Computed values

- melt-quenched amorphous InGaZnO4 (quench rate 270 K/ps), O atom (bonded to 1 In, 1 Ga and 1 Zn at 1.82 to 2.06 Å), pristine structure from quench run 3: r²SCAN (remark: such values missed their lab check; a learned potential made the glass) C_Q (e²qQ/h) of ¹⁷O -4.87 MHz, EFG tensor asymmetry 0.89